{"compound": "Ag4Zn8Ge", "space_group": "Pmm2", "method": "DFT-r2SCAN", "n(Ag 4d) per atom summed over filled states": 9.9, "barycentre of the filled part of the Ag 4d band referenced to the Fermi energy [eV]": -5.37, "n(Zn 3d) per atom summed over filled states": 10, "barycentre of the filled part of the Zn 3d band referenced to the Fermi energy [eV]": -7.81, "n(Ge 4s) per atom summed over filled states": 1.8, "barycentre of the filled part of the Ge 4s band referenced to the Fermi energy [eV]": -8.31}
{"compound": "triclinic MnC₄H₄O₄·4H₂O", "space_group": "P1̄", "method": "r²SCAN+U+rVV10", "elastic stiffness C45 [GPa]": 13.8, "elastic stiffness C46 [GPa]": -1.2, "elastic stiffness C56 [GPa]": -0.9}
{"compound": "monoclinic MgZr₅", "space_group": "Cm", "method": "DFT-r2SCAN", "first-neighbor distance r(Zr–Zr) [Å]": 3.10, "shortest Mg–Zr bond length [Å]": 3.14}
{"compound": "triclinic Fe₄Ni₇Ir", "space_group": "P1̄", "method": "DFT-r2SCAN", "saturation magnetic polarisation J_s [T]": 1.48, "degree of spin polarisation at the Fermi energy [%]": -61}
{"compound": "tetragonal Mg₂AuIn₂", "space_group": "I4/mmm", "method": "DFT-r2SCAN", "width of the energy range where the principal components of Re ε differ in sign [eV]": 0.00, "interband ε_2 averaged over 800–2500 nm": 52}
{"compound": "ScZr2Ni3", "space_group": "P4/mmm", "method": "DFT-r2SCAN", "DOS at E_F [per eV per atom]": 0.95}
{"compound": "tetragonal CoNi₉Ga₂", "space_group": "P4/mmm", "method": "DFT-r2SCAN", "L* (CIELAB colour)": 86, "a*": -1, "b* (CIELAB color)": 3, "CIELAB chroma C*": 3}
{"compound": "monoclinic GdCd₄O(BO₃)₃", "space_group": "Cm", "method": "DFT-r2SCAN", "hydrostatic pressure coefficient of the energy gap [meV/GPa]": 31.7, "computed V(dE_g/dV) [eV]": -3.95, "computed a_V (lowest direct gap) [eV]": -4.66, "volume scaling exponent of the magnetic moment": 0.02, "bulk modulus (K) [GPa]": 125}
{"compound": "C15H10BF2N3O2", "space_group": "P-1", "method": "r²SCAN+rVV10", "E_f [eV atom⁻¹]": -0.28}
{"compound": "monoclinic CaMg₉Ag₃", "space_group": "C2/m", "method": "DFT-r2SCAN", "mean atoms-in-molecules (AIM) basin volume for Ca [Å³]": 16.8, "mean atoms-in-molecules (AIM) basin volume for Mg [Å³]": 12.7, "mean atoms-in-molecules (AIM) basin volume for Ag [Å³]": 50.4}
{"compound": "monoclinic BiSnF₅", "space_group": "C2/c", "method": "r²SCAN shifted to the HSE06 gap", "threshold energy for direct absorption of 1 per micrometer [eV]": 4.22, "computed absorption edge offset above E_g [eV]": 0.07, "threshold energy for direct absorption of 10 per micrometer [eV]": 4.52, "direct contribution to the absorption coefficient at 589 nm [per μm]": 0.00, "ideal solar conversion efficiency of a 0.5 micron thick PV cell without phonon-assisted absorption [%]": 0.0}
{"compound": "monoclinic Tl₂Ag₂NpSe₄", "space_group": "C2/m", "method": "r²SCAN+rVV10 shifted to the HSE06 gap", "refractive index n (λ → ∞)": 2.98, "electronic contribution to the dielectric constant": 8.86, "RI at 589 nm": 3.61, "optical birefringence (λ → ∞)": 0.152, "589 nm birefringence": 0.242, "threshold energy for direct absorption of 1 per micrometer [eV]": 1.79}
{"compound": "Y2PtGa3", "space_group": "Fmmm", "method": "DFT-r2SCAN", "mean atoms-in-molecules (AIM) basin volume for Y [Å³]": 15.5, "mean atoms-in-molecules (AIM) basin volume for Pt [Å³]": 27.8, "mean atoms-in-molecules (AIM) basin volume for Ga [Å³]": 20.8}
{"compound": "monoclinic Ti₄GeAs₇", "space_group": "Pm", "method": "DFT-r2SCAN", "remark": "metallic, and in good metals electrons carry most of the heat", "Pugh's ratio B/G": 1.45, "speed of sound (longitudinal) [km s⁻¹]": 5.90, "shear wave velocity [km s⁻¹]": 3.54, "average elastic wave velocity v_m [km s⁻¹]": 3.91, "characteristic Debye temperature Θ [K]": 455, "minimal lattice thermal conductivity (k_min) [W/m·K]": 1.1}
{"compound": "PtPb3Bi", "space_group": "P42/mnm", "method": "r²SCAN+rVV10", "small-sphere absorption in water over the 400–700 nm range [μm²/μm³]": 12, "small-sphere absorption in water over the 700–1350 nm range [μm²/μm³]": 3.2}
{"compound": "tetragonal YIrGe", "space_group": "P4/nmm", "method": "DFT-r2SCAN", "n(Ge 4p) per atom summed over filled states": 3.0, "barycentre of the filled part of the Ge 4p band referenced to the Fermi energy [eV]": -3.57}
{"compound": "tetragonal BaSrIrO₄", "space_group": "I4mm", "method": "DFT-r2SCAN", "partial DOS of Ba 5d states at E_F per eV and Ba atom": 0.038, "partial DOS of Sr 4d states at E_F per eV and Sr atom": 0.045, "partial DOS of Ir 5d states at E_F per eV and Ir atom": 1.24, "partial DOS of O 2p states at E_F per eV and O atom": 0.20}
{"compound": "BiSc6S4", "space_group": "Cmcm", "method": "DFT-r2SCAN", "partial DOS of Bi 6s states at E_F per eV and Bi atom": 0.006, "partial DOS of Bi 6p states at E_F per eV and Bi atom": 0.069, "partial DOS of Sc 3d states at E_F per eV and Sc atom": 0.82, "partial DOS of S 3p states at E_F per eV and S atom": 0.049}
{"compound": "cubic Y₃Mg₃N", "space_group": "Fd3̄m", "method": "DFT-r2SCAN", "elastic stiffness C11 [GPa]": 134, "elastic stiffness C12 [GPa]": 29.0, "elastic stiffness C44 [GPa]": 35.7}
{"compound": "CaNbO3", "space_group": "P-1", "method": "DFT-r2SCAN", "zz component of the Ca electric-field-gradient tensor in its principal axis system [×10²¹ V/m²]": 1.60, "Ca quadrupolar asymmetry parameter η_Q": 0.24, "abs(C_Q) for Ca [MHz]": 1.58, "highest Ca NQR frequency [MHz]": 0.336, "zz component of the Nb electric-field-gradient tensor in its principal axis system [×10²¹ V/m²]": -3.33, "Nb quadrupolar asymmetry parameter η_Q": 0.53}
{"compound": "ZnGa2Al", "space_group": "P4/mmm", "method": "DFT-r2SCAN", "n(Al 3p) per atom summed over filled states": 2.1, "barycentre of the filled part of the Al 3p band referenced to the Fermi energy [eV]": -4.91}
{"compound": "orthorhombic MoFe₁₄Ge", "space_group": "Cmmm", "method": "DFT-r2SCAN", "first-neighbor distance r(Fe–Fe) [Å]": 2.45, "shortest Fe–Ge bond length [Å]": 2.50, "shortest Mo–Fe bond length [Å]": 2.50}
{"compound": "NiRh5Pt4", "space_group": "P4/mmm", "method": "DFT-r2SCAN", "Drude plasma energy ħΩ_p [eV]": 6.15, "v_F,rms [×10⁵ m/s]": 3.94, "resistivity–mean free path product (ρλ) [×10⁻¹⁶ Ω m²]": 5.70, "minimum unscreened plasma frequency [eV]": 5.01, "maximum plasma frequency [eV]": 6.65, "electrical resistivity times electron mean free path (ρ·λ) for transport along the best axis [×10⁻¹⁶ Ω m²]": 4.77}
{"compound": "orthorhombic Sc₅TaIr₆", "space_group": "Immm", "method": "DFT-r2SCAN", "DOS at E_F [per eV per atom]": 0.29}